Simulation summary

MgSc2Se4 in I-42m by HSE06+BSE -> binding energy of the lowest zero-momentum exciton 0.588 eV